First-principles data

Compound & Symmetry & Case & Method & Heat of solution of Sc [eV] & Heat of solution of Sc at saturation [eV] & Change of volume by one atom of Sc [Å³] \\
\hline
FeMo$_4$Ta$_5$ & P4/mmm, #123 & dilute Sc impurity & r2SCAN & 0.54 & 0.88 & 1.7 \\